Within r2SCAN, MgIrAgIn (P4₂/mmc) is found to have a mass per unit volume of 10.74 g/cm³ and an avg. NN distance rNN of 2.806 Å.